DFT results

SOGGA run on Cu5Co6Ga intermetallic (space group Cmmm, orthorhombic) finished: density of states within about 0.4 eV of the Fermi level = 1.137 states/eV per atom, spin polarisation near the Fermi level = -71.40 %, largest spin moment on one atom = 1.550 μB
DFT (PBEsol) run on L12 YPt3 (space group Pm-3m) finished: density of states within about 0.2 eV of the Fermi level = 0.739 states/eV per atom